We ran HSE on H at an interstitial site next to a N monovacancy in h-BN (at the measured lattice, charge -1, spin 1/2, about Cs symmetry, nucleus: B with 1 H at 1.17 Å and 2 N at 1.43 Å, 2.64 Å from the atom with the most spin) and found that its ¹¹B quadrupolar coupling constant CQ is 4.79 MHz, its EFG asymmetry parameter η is 0.22, its atomic spin population (Voronoi partitioning) is 0.026 electrons, its s contribution to the site's PAW-sphere spin magnetisation is 0.005 electrons and its p contribution to the site's PAW-sphere spin magnetisation is 0.015 electrons.